| Crystal | System | Method | Remark | (+1/0) charge transition level above the VBM of amorphous InGaZn4O7 [eV] |
|---|---|---|---|---|
| interstitial C near the a-Al2O3/a-InGaZn4O7 interface | 0.1 Å into the amorphous Al2O3 from interface 2, bonded to 2 O + 1 Zn at charge +3, bonded to 1 Ga + 1 O + 1 Zn at charge 0 | TASK | one site in one model; a metastable level in HSE06; includes a wider rearrangement of the stack; the same calculation in HSE06 missed its lab check | 2.10 |